compound  space group  method  result
Ba2PaN3  No. 12  r2SCAN shifted to the HSE06 gap  theoretical E_onset − Eg 0.51 eV; photon energy at which the direct absorption coefficient reaches 10 μm⁻¹ 2.64 eV; α at 589 nm (direct transitions only) 8.3 per μm; ideal solar cell efficiency η (thickness L = 0.5 μm, direct absorption) 19.5 %
Li2MnSiO4 (lithium manganese silicate)  No. 62  r2SCAN+U  formation energy per atom -2.63 eV per atom